[HSE06] Bi0.2As1.8Te3 (R-3m), random alloy: energy gap to the conduction band edge at the Γ point = 0.85 eV